A Si atom (bonded to 1 N at 1.84 Å, 2 Si at 2.38 to 2.49 Å and 1 Ge at 2.53 Å; bonded to the added N; 1.8 Å into the Si0.75Ge0.25 from the Si0.75Ge0.25/SiO2 interface at the channel's upper face) at N on Si's site with added H (charge 0; 3.2 Å into the Si0.75Ge0.25 from the Si0.75Ge0.25/SiO2 interface at the channel's upper face) in a stack of HfO₂/SiO₂ on strained Si₀.₇₅Ge₀.₂₅(001) with the in-plane lattice constant of Si was studied in HSE06 (remark: one small model of the interface; the alloy is an ordered stand-in), where its intrinsic-atomic-orbital (IAO) charge of Si (ground state) equals 0.27 e.
Within HSE06, a Si atom (bonded to 3 O at 1.61 to 1.72 Å and 1 C at 1.79 Å; 2.9 Å from the defect's centre; 0.5 Å into the amorphous SiO2 from the interface) at Si on C's site (charge +4; 2.4 Å into the 4H-SiC from the interface) in a stack of SiO₂/4H-SiC(11-20) stack (remark: one small model of the interface; includes a wider rearrangement of the stack; atoms move off their sites) is found to have an intrinsic-atomic-orbital (IAO) charge of Si (ground state) of 1.64 e.
A Si atom (bonded to 3 O at 1.59 Å and 1 F at 1.64 Å; bonded to the added F; 1.7 Å into the amorphous SiO2 from the interface) at an O vacancy with added F (charge +1; 0.5 Å into the amorphous SiO2 from the interface) in a stack of amorphous InGaZnO₄ capped with amorphous SiO₂ (model no. 2) was studied in HSE06 (remark: one small model of the interface; includes a wider rearrangement of the stack), where its intrinsic-atomic-orbital (IAO) charge of Si (ground state) equals 1.89 e.
Within HSE06, a Si atom (bonded to 1 H at 1.60 Å and 3 Si at 2.34 to 2.35 Å; bonded to the added H; 8.8 Å into the Si from the other interface) at interstitial H (charge +1; 8.0 Å into the Si from the interface) in a stack of (001)Si/Si₄O₅N₂ structure (remark: one small model of the interface) is found to have an intrinsic-atomic-orbital (IAO) charge of Si (ground state) of 0.22 e.
A Si atom (bonded to 3 O at 1.61 to 1.63 Å and 1 Si at 2.34 Å; 4.0 Å from the defect's centre; 0.6 Å into the amorphous SiO2 from the interface) at a Si dangling bond (backed by three O) (charge 0; spin moment 1 μB; 1.2 Å into the amorphous SiO2 from the interface) in a stack of Si(111)–SiO₂ interface model 2 was studied in HSE06 (remark: one small model of the interface), where its intrinsic-atomic-orbital (IAO) charge of Si (ground state) equals 1.48 e.
A Si atom (bonded to 4 O at 1.57 to 2.04 Å; 4.3 Å from the defect's centre; 2.5 Å into the amorphous SiO2 from the interface at the Ga face (0001) of GaN) at an O vacancy with added H (charge +3; 1.6 Å into the amorphous SiO2 from the interface at the Ga face (0001) of GaN) in a stack of SiO2 on the polar faces of GaN was studied in HSE06 (remark: one small model of the interface; atoms move off their sites; the passivant doesn't stay bonded at the defect), where its intrinsic-atomic-orbital (IAO) charge of Si (ground state) equals 1.79 e.
A Si atom (bonded to 3 O at 1.64 Å and 1 Si at 2.50 Å; 1.3 Å from the defect's centre; 1.9 Å into the amorphous SiO2 from the interface) at an O vacancy (charge 0; 2.9 Å into the amorphous SiO2 from the interface) in a stack of a-Al₂O₃/a-SiO₂ stack was studied in HSE06 (remark: one small model of the interface), where its intrinsic-atomic-orbital (IAO) charge of Si (ground state) equals 1.38 e.
Within HSE06, a Si atom (bonded to 2 Si at 2.31 to 2.33 Å and 1 Ge at 2.35 Å; 0.0 Å from the defect's centre; 1.0 Å into the Si0.5Ge0.5 from the interface) at a Si dangling bond (backed by two Si and one Ge, a model of the Pb1 centre) (charge 0; spin moment 1 μB; 1.0 Å into the Si0.5Ge0.5 from the interface) in a stack of SiO₂/Si₀.₅Ge₀.₅(001) strained to Si (remark: one small model of the interface; the alloy is an ordered stand-in) is found to have an intrinsic-atomic-orbital (IAO) charge of Si (ground state) of -0.09 e.
Within HSE06, a Si atom (bonded to 3 O at 1.62 to 1.64 Å and 1 Si at 2.32 Å; 1.4 Å from the defect's centre; 6.7 Å into the amorphous SiO2 from the other interface) at an O vacancy (charge 0; 6.2 Å into the amorphous SiO2 from the interface) in a stack of monoclinic-phase (001) HfO₂ on top of a-SiO₂ (remark: one small model of the interface) is found to have an intrinsic-atomic-orbital (IAO) charge of Si (ground state) of 1.37 e.